r²SCAN+rVV10 gives GaSe2 (P-1) a density of 4.92 g/cm³, an energy above competing phases of 89 meV/atom and a cohesive energy of 3.30 eV/atom. r2SCAN meta-GGA predicts that CoIn4 (Im-3m) has a density of 7.50 g/cm³, an energy above competing phases of 16 meV/atom, a cohesive energy of 2.86 eV/atom and a states at Fermi level of 0.48 per eV per atom. r2SCAN meta-GGA gives rhombohedral Ir3Sc4 (R-3m, rhombohedral) a density of 9.65 g/cm³, an energy above competing phases of 12 meV/atom, a cohesive energy of 6.35 eV/atom and a states at Fermi level of 0.61 per eV per atom. revTPSS gives cubic CdBa (Pm-3m, cubic) a density of 5.65 g/cm³ and a states at Fermi level of 0.70 per eV per atom. r²SCAN+U gives orthorhombic Fe6Sr4O13 (Iba2, orthorhombic) a density of 5.09 g/cm³ and an energy above competing phases of 26 meV/atom. r2SCAN meta-GGA gives tetragonal MgSrBaTeO6 (P4/nmm, tetragonal) a density of 6.06 g/cm³, an energy above competing phases of 4 meV/atom and a cohesive energy of 5.02 eV/atom. r2SCAN meta-GGA gives orthorhombic Ga6Fe6Dy (Immm, orthorhombic) a density of 8.26 g/cm³, an energy above competing phases of -11 meV/atom and a states at Fermi level of 0.40 per eV per atom. r2SCAN meta-GGA predicts that hexagonal MnHfGe (P-62m, hexagonal) has a density of 10.23 g/cm³, an energy above competing phases of -129 meV/atom, a cohesive energy of 5.12 eV/atom and a states at Fermi level of 0.39 per eV per atom.